Simulation summary

Compound, Space group, Functional, Density of states within about 0.2 eV of the Fermi energy [states/eV per atom]
MoNbS₄, Cm, revPBE, 0.488